DFT results

| Crystal | System | Theory | Remark | C_Q(¹⁷O) [MHz] |
|---|---|---|---|---|
| low-density a-InGaZnO4 (ρ = 5.53 g/cm³) | O atom (bonded to 1 In and 3 Zn at 1.93 to 2.11 Å), pristine, quenched model 4 | r²SCAN with semicore states | such values missed their lab check; a learned potential made the glass | 2.00 |